Simulation summary

glassy InGaZnO4, O atom (neighbours Ga at 1.79 Å (which has 4 O), Ga at 1.79 Å (4 O); 2.96 Å from the defect) at an O vacancy holding one H (charge +1; as H on metal; the missing O was bonded to 1 Ga and 2 Zn; nearest metals Zn at 1.9 Å, Zn at 2.1 Å, Ga at 2.1 Å, Zn at 2.8 Å and In at 3.3 Å) | r2SCAN meta-GGA (remark: such values missed their lab check; a learned potential made the glass; includes a lasting rearrangement of the glass; the sign means little, as η is near 1) | quadrupole coupling C_Q of ¹⁷O -4.33 MHz | field-gradient asymmetry η 0.96